strontium tellurite (P21/c) | r²SCAN with the gap of HSE06, with independent particles | 532 nm k value of the film 0.00 | refractive index n of the film at 532 nm 1.91
ordered Ga0.75Al0.25N (Pm) | r²SCAN with the gap of HSE06, with independent particles | 532 nm k value of the film 0.00 | refractive index n of the film at 532 nm 2.23
NaNbO3 (R3c) | r²SCAN with the gap of HSE06, with independent particles | 532 nm k value of the film 0.00 | refractive index n of the film at 532 nm 2.21
ZnS (R3m) | r²SCAN with the gap of HSE06, with independent particles | 532 nm k value of the film 0.00 | refractive index n of the film at 532 nm 2.39
gamma-germanium nitride (Fd-3m) | r²SCAN with the gap of HSE06, with independent particles | 532 nm k value of the film 0.00 | refractive index n of the film at 532 nm 2.48
ordered Mg0.125Cd0.875O (P3m1) | r²SCAN with the gap of HSE06, with independent particles | 532 nm k value of the film 0.48 | refractive index n of the film at 532 nm 2.13
zirconium molybdate (C2/c) | r²SCAN with the gap of HSE06, with independent particles | 532 nm k value of the film 0.00 | refractive index n of the film at 532 nm 2.27
TaTiGaO6 (Pna21) | r²SCAN with the gap of HSE06, with independent particles | 532 nm k value of the film 0.00 | refractive index n of the film at 532 nm 2.25
PZT 50/50 (Fm-3m) | r²SCAN with the gap of HSE06, with independent particles | 532 nm k value of the film 0.00 | refractive index n of the film at 532 nm 2.65
Rb2GeS3 (C2/m) | r²SCAN with the gap of HSE06, with independent particles | 532 nm k value of the film 0.00 | refractive index n of the film at 532 nm 1.99
potassium dimolybdate (P-1) | r²SCAN with the gap of HSE06, with independent particles | 532 nm k value of the film 0.00 | refractive index n of the film at 532 nm 1.98
Aurivillius-phase barium bismuth niobate | r²SCAN with the gap of HSE06, with independent particles | 532 nm k value of the film 0.00 | refractive index n of the film at 532 nm 2.44
RbLiMoO4 (Cc) | r²SCAN with the gap of HSE06, with independent particles | 532 nm k value of the film 0.00 | refractive index n of the film at 532 nm 1.75
Ba2Zn7F18 (P-1) | r²SCAN with the gap of HSE06, with independent particles | 532 nm k value of the film 0.00 | refractive index n of the film at 532 nm 1.53
orthorhombic zinc silicon nitride | r²SCAN with the gap of HSE06, with independent particles | 532 nm k value of the film 0.00 | refractive index n of the film at 532 nm 2.15
Sc2CdSe4 (Fd-3m) | r²SCAN with the gap of HSE06, with independent particles | 532 nm k value of the film 0.07 | refractive index n of the film at 532 nm 3.06